Sc2Ni2In (P4/mbm)
functional: r²SCAN+rVV10, from the optical spectrum
plasma frequency of the conduction electrons: 3.56 eV

ScNiSn (Pnma)
functional: r²SCAN, from the optical spectrum
plasma frequency of the conduction electrons: 3.62 eV

Sc3Pt2In3 (Cmcm)
functional: r²SCAN, from the optical spectrum
plasma frequency of the conduction electrons: 3.28 eV

NbMoS4 (P-6m2)
functional: r²SCAN, from the optical spectrum
plasma frequency of the conduction electrons: 2.28 eV

Y4TeS2 (R-3m)
functional: r²SCAN+rVV10, from the optical spectrum
plasma frequency of the conduction electrons: 2.36 eV

V5Ge (P42/mmc), wavelength: 633, thickness: 10
functional: r²SCAN, from the optical spectrum
plasma frequency of the conduction electrons: 2.08 eV

Sc6Ga2N (Fm-3m)
functional: r²SCAN, from the optical spectrum
plasma frequency of the conduction electrons: 2.61 eV

UCoSn (P-62m)
functional: r²SCAN, from the optical spectrum
plasma frequency of the conduction electrons: 1.95 eV